- YCuAl (P-62m, hexagonal): r2SCAN theoretical density 5.22 g/cm3, energy relative to the most stable decomposition products -49 meV per atom, cohesive energy of the solid 4.36 eV/atom, density of states at the Fermi level 0.60 per eV per atom
- TiTaC2 (R-3m, rhombohedral): r2SCAN V/N 10.7 Å3/atom
- cubic CdS(110) on cubic Ge(110): r²SCAN+rVV10 interfacial work of separation 1.61 J m-2, shortest nearest-neighbour distance across the interface 2.35 Å, interfacial dipole 0.0230 eV
- cubic Ag(100)/monoclinic ZrSe3(001) contact: r²SCAN+rVV10 with HSE06 band edges (remark: this method failed a lab check: a barrier's change between two metals on one substrate) Schottky barrier to the conduction band 0.219 eV, Schottky barrier to the valence band 0.727 eV
- a-La0.5Ti0.5O1.07N0.46 on 4H-SiC: r²SCAN with hybrid band edges (remark: a learned potential made the glass) valence band offset (4H-SiC relative to La0.5Ti0.5O1.07N0.46) 1.08 eV
- interface of BaxPb1−xHfO3 (x = 0.5) with LaScO3 on a (001) BaSnO3 substrate: a dielectric-dependent hybrid + SOC valence band offset (Ba0.5Pb0.5HfO3 relative to LaScO3) 0.438 eV, calculated band gap Eg of Ba0.5Pb0.5HfO3 4.46 eV, calculated band gap Eg of LaScO3 6.04 eV
- tetragonal In(110) on orthorhombic Si2CN4(100): r²SCAN+rVV10 (remark: this method failed a lab check: work of separation) interfacial work of separation 0.922 J m-2
- tetragonal CaCrO4(101)/hexagonal WSe2(0001): r²SCAN+rVV10 with HSE06 band edges valence band offset (CaCrO4 relative to WSe2) -1.70 eV, conduction band offset (CaCrO4 relative to WSe2) 0.440 eV
- monolayer HfS2 stacked on monolayer phosphorene: r²SCAN+rVV10 with HSE06 band edges conduction band offset (HfS2 relative to phosphorene) -0.948 eV
- a-Al0.5P0.5O1.22N0.52 on GaN: r²SCAN with hybrid band edges (remark: a learned potential made the glass) valence band offset (GaN relative to Al0.5P0.5O1.22N0.52) 0.465 eV
- solid solution of boron in copper at a temperature of 400 K: r2SCAN ΔG_seg at grain boundaries -1.52 eV, E_seg at the most stable site -1.69 eV, volume change per dissolved impurity atom 10.3 Å³
- trigonal CaMg2Sb2(10-11)/monoclinic Nb2O5(100): r²SCAN+rVV10 with HSE06 band edges valence band offset (CaMg2Sb2 relative to Nb2O5) 3.96 eV, conduction band offset (CaMg2Sb2 relative to Nb2O5) 1.03 eV